When orthorhombic ScInN₂ in Pmmn is calculated with r2SCAN+rVV10, the theoretical band gap E_g is 2.2 eV.
When rock salt MgS(001) surface (7.8 Å thin film) is calculated with DFT-PBE (remark: doubtful: it includes the strain energy of another functional's geometry), the surface energy σ is 0.4 J m⁻².